As measured, undoped SiO2 (amorphous, fused silica) has a band gap of 9.0 eV (298 K). HSE06@PBE gives a Sb_Si center (site 3 of 4) in SiO2 (P1, no. 1) (1 in 8) a theoretical largest energy gap near the Fermi level of 3.393 eV, a theoretical HOMO-LUMO energy gap ΔEHL of 1.858 eV, a net magnetic moment of the simulation cell (spin only) of 1 Bohr magnetons and a highest spin moment of any atom of 0.211 Bohr magnetons. r2SCAN gives the Si (0 0 1) surface (9.6 Å film, hydrogen-capped) an E_vac − E_CBM of 3.72 eV. PBE+D3(BJ) predicts that a 2D form of titanium bromide (TiBr3) (R-3, no. 148) (2 layers) has a mean NN distance of 2.571 angstrom, a distance between the outermost atomic planes of 9.235 angstrom and an average layer spacing d_avg of 6.214 angstrom. PET-MAD-S 1.6 (machine-learned potential) gives Hf2NbTaTiC5 (Imm2, no. 44) a formation enthalpy of -0.97 eV per atom. revPBE gives a Hg_B center in GaAlBAs3 (C2221, no. 20) (1 in 4) (remark: doubtful: it includes the strain energy of another functional's geometry) a substitution energy of 0.18 eV. PBEsol predicts that a Ga_Sn center in LiNbO3-type MnSnO3 (1 in 8) has a net magnetic moment of the simulation cell (spin only) of 0.582 Bohr magnetons and a highest spin moment of any atom of 3.859 Bohr magnetons. PBE gives titanium niobium oxide (TiNbO4) (I-4m2, no. 119) a V/N of 12.5 Å^3/atom. RPBE predicts that ordered Al0.5In0.5P0.25As0.75 (Pm, no. 6) has an enthalpy of mixing ΔH_mix from the Pm end members In4PAs3 and Al4PAs3 of 15.50 meV atom⁻¹. PBEsol gives In2Al2S3Se (Pm) a one-third of the trace of the high-frequency dielectric tensor of 9.490 and an orientationally averaged refractive index in the long-wavelength limit of 3.081. r2SCAN+D3(BJ) gives a 2D form of ordered MoS0.5Se1.5 (Pmn21, no. 31) (1 layer) (remark: doubtful) an E_vac − E_VBM of 5.83 eV. r2SCAN gives ordered In0.4Ga0.6As (Cm, no. 8) an a of 13.67 angstrom, a unit-cell edge length b of 4.127 angstrom, a cell parameter along the c axis of 10.13 angstrom, a theoretical density of 5.417 g/cm3, a mean NN distance of 2.491 angstrom and a β (conventional cell) of 119.3 °. PBEsol gives the (100) surface of Ga5P2As3 (Imm2) (5.9 Å film) a surface energy γ of 0.81 J m⁻². HSE06@PBE predicts that ordered AlTe0.25Se0.25S0.5 (Pm, no. 6) has a theoretical bandgap of 2.33 eV. As measured, AlSb (F-43m) has a hole mass of 0.4 m_e (zincblende, 300 K). PBEsol predicts that aluminum antimonide (AlSb) has a directionally averaged hole effective mass (harmonic mean) of 0.176 mₑ. PBEsol predicts that the SnGe2C3 (0 1 0) surface (Imm2, no. 44) (5.0 Å film, hydrogen-capped) has an E_surf with the bulk solid and H2 molecules as reference states of -0.283 J m⁻². LDA predicts that the (0 1 0) surface plane of cadmium manganese zinc telluride (CdMnZnTe3) (Imm2, no. 44) (4.4 Å film) has an E_vac − E_CBM of 4.34 eV. PBE predicts that the (11-20) surface of GaAlB2N4 (P3m1) (7.2 Å film) has a theoretical bandgap of 2.17 eV. HSE06@PBE predicts that BaSrInTaO6 (I4/mmm) has a theoretical bandgap of 2.53 eV. LDA predicts that a sheet of Sn2S2TeSe has a theoretical bandgap of 0.00 eV. PBEsol gives a neutral O_i center in B6PN5 (P31m, no. 157) (36-atom cell) a largest host-atom relaxation distance of 0.597 angstrom. SevenNet-0 (machine-learned potential) gives ordered Mg0.5Zn0.5Se (R3m, no. 160) a V/N of 25.3 Å^3/atom. PBEsol gives cobalt nickel boride (CoNiB) (Fmmm, no. 69) an a of 4.151 angstrom, a unit-cell edge length b of 6.936 angstrom, a cell parameter along the c axis of 6.988 angstrom, a theoretical density of 8.480 g/cm3, a mean NN distance of 2.097 angstrom and a Ni–neighbour distance averaged over the 15 closest atoms of 2.431 angstrom. PBE predicts that a N_O center (1-fold site) in bismuth gold oxide (BiAuO3) (Ama2, no. 40) (16.7% N) has a theoretical largest energy gap near the Fermi level of 0.500 eV and a theoretical HOMO-LUMO energy gap ΔEHL of 0.000 eV. PET-OMat-S (machine-learned potential) gives Na substituting for Sr in SrAl4 (I4/mmm) (1 in 5) a substitution energy of 1.47 eV. SCAN predicts that CaSn3Ta4O14 (R-3m) (remark: doubtful) has a directionally averaged hole effective mass (harmonic mean) of 0.870 mₑ. TPSS gives palladium nickel tin germanide (Pd4Ni2SnGe2) (Pm, no. 6) an electronic DOS in a window of about ±0.4 eV centered on the Fermi energy of 0.301 states/eV per atom. In the lab, Si3N4 (amorphous) shows a band gap of 5.0 eV (stoichiometric). PBE0@PBE gives β-Si3N4 (P63/m, no. 176) a theoretical largest energy gap near the Fermi level of 6.496 eV and a theoretical HOMO-LUMO energy gap ΔEHL of 6.496 eV. PET-OMat-S (machine-learned potential) gives a Te_Bi center in InGa2As2Bi (P3m1, no. 156) (1 in 4) a substitution energy of -0.81 eV. PBEsol predicts that a neutral Mo vacancy in WMo (Cmme) (under -1.6% of biaxial strain in the (001) plane ({110} on the underlying cubic axes), 36-atom cell) has an average outward movement of the atoms coordinating the defect site of -0.015 angstrom and a largest host-atom relaxation distance of 0.027 angstrom. RPBE+D3 predicts that a sheet of SnSTe has an electronic DOS in a window of about ±0.4 eV centered on the Fermi energy of 0.229 states/eV per atom. r2SCAN predicts that the zinc-blende BeS (1 1 0) surface (15.5 Å film) has a mean NN distance of 2.079 angstrom, an extent of the slab's atomic coordinates along the surface normal of 13.96 angstrom and a smallest interatomic separation of 2.019 angstrom. PBE gives the ordered ZnS0.4Se0.6 (1 0 0) surface (I-4m2, no. 119) (6.0 Å film) a mean NN distance of 2.362 angstrom, an extent of the slab's atomic coordinates along the surface normal of 4.370 angstrom and a smallest interatomic separation of 2.300 angstrom.